P63/mmc MoSe2(0001) on R3m GeTe(11-20) | r2SCAN+rVV10 | work of separation: 0.292 J/m^2 | shortest film–substrate distance: 3.53 Å | interfacial dipole shift: 0.0465 eV
Ag2BaS2(10-11) deposited on CdSiAs2(110) | r2SCAN+rVV10 | work of separation: 0.468 J/m^2 | shortest film–substrate distance: 2.14 Å | interfacial dipole shift: -0.824 eV
Pt(111)/ZrO2(101) (tetragonal zirconia type) | r2SCAN+rVV10 (remark: this method failed a lab check: a work of adhesion's change between two substrates) | work of separation: 1.31 J/m^2 | work of adhesion (limited to the metal's work of cohesion): 1.31 J/m^2 | Young contact angle θY: 112 deg
CoGa(111) deposited on PtSn2(111) | r2SCAN+rVV10 | work of separation: 2.50 J/m^2 | shortest film–substrate distance: 2.49 Å | contact potential difference: 0.192 eV
PtCoO2(01-12) deposited on orthorhombic perovskite BaTiO3(010) | r2SCAN+rVV10 (remark: this method failed a lab check: work of separation) | work of separation: 0.898 J/m^2
C2/c Y2SiO5(20-1) on C2/c Nb2O5(001) | r2SCAN+rVV10 | work of separation: 1.71 J/m^2 | shortest film–substrate distance: 1.95 Å | interfacial dipole shift: -1.47 eV
SrO(100) deposited on LaN(100), fit 2 | r2SCAN+rVV10 | work of separation: 0.479 J/m^2 | shortest film–substrate distance: 2.66 Å | interfacial dipole shift: -0.740 eV
Na(111) deposited on RbTmO2(0001) | r2SCAN+rVV10 (remark: this method failed a lab check: work of separation) | work of separation: 0.111 J/m^2